First-principles data

Within HSE06, a Ru_Si center in TaSi₂ (P3₂12, No. 153) (1 in 18) is found to have a substitution energy of 1.68 eV.
Within r2SCAN, Ir substituting for Pd in Mg2PdO4 (Cmmm) (1 in 4) is found to have a substitution energy of -0.23 eV.